Computed values

[rev-vdW-DF2//r2SCAN+rVV10] HCOOH on amorphous Al2O3 with 7.2 OH/nm², adsorbed as the whole molecule, 0.90 per square nanometre (remark: not checked against measurements; one small patch, and a learned potential made the glass; the surface is metastable, as it has a lower form; at best metastable, as a reacted form is lower in r2SCAN+rVV10): binding energy to the surface (negative if bound) = -1.15 eV
[rev-vdW-DF2] (CH3)3CNH2/Cu(111) (remark: this method missed its lab check): ΔE_ads (negative for stable adsorption) = -0.90 eV, ΔE_f (vs. CH4(g), NH3(g), H2(g)) = 1.70 eV
[rev-vdW-DF2//r2SCAN+rVV10] EtOH adsorbed on bare rutile TiO2(110), coverage 0.87 per nm², intact (remark: depends on the slab's thickness): binding energy to the surface (negative if bound) = -1.28 eV
[RPBE-D3//r2SCAN+rVV10] GeH4 adsorbed on bare Si0.5Ge0.5(100), with buckled dimers (p(2×2)), coverage 0.82 per nm², intact (remark: the same calculation in r2SCAN+rVV10 missed its lab check; one random arrangement of the alloy): binding energy to the surface (negative if bound) = -0.28 eV
[optB88-vdW//rev-vdW-DF2] C6H6 on Si-terminated C54 TiSi2(111) with 17.6 preadsorbed Si atoms per nm², simulation cell of 1.82 nm² in the surface plane (remark: the same calculation in rev-vdW-DF2 missed its lab check on clean surfaces; the layer is metastable): ΔE_ads (negative for stable adsorption) = -0.57 eV
[RPBE//rev-vdW-DF2] adsorbed TiI4 on Si/Ti-terminated Ti5Si3(0001) (remark: the same calculation in rev-vdW-DF2 missed its lab check; its magnetic state may differ from rev-vdW-DF2's; the program warned about an electronic state; some starts fell apart, so it may be short-lived): ΔE_ads (negative for stable adsorption) = -1.66 eV, formation energy, ΔE_form, using solid Ti, HI gas and H2 gas as references = -6.03 eV
[r2SCAN+rVV10//rev-vdW-DF2] adsorbed AlClI2 on Al/Rh-terminated RhAl(110) (remark: the same calculation in rev-vdW-DF2 missed its lab check; a pose with a barely broken bond is lower; some starts fell apart, so it may be short-lived): ΔE_ads (negative for stable adsorption) = -2.77 eV, E_form using solid Al and HCl, HI and H2 gases as references = -5.69 eV
[RPA@PBEsol//r2SCAN+rVV10] H2O at the mono-H-terminated Si(110) surface, one H per topmost Si, adsorbed as the whole molecule, 0.80 per square nanometre (remark: not checked against measurements): binding energy to the surface (negative if bound) = -0.07 eV